a-SiO2/a-InGaZnO4 stack (model 2), Zn atom (bonded to 4 O at 1.90 to 2.09 Å; 3.2 Å from the defect's centre; 1.8 Å into the amorphous InGaZnO4 from the interface) at an O vacancy with added F (charge +1; 4.0 Å into the amorphous InGaZnO4 from the interface) in a stack | HSE06 (remark: one small model of the interface; includes a wider rearrangement of the stack; atoms move off their sites) | ground-state Zn partial charge from intrinsic atomic orbitals: 1.53 e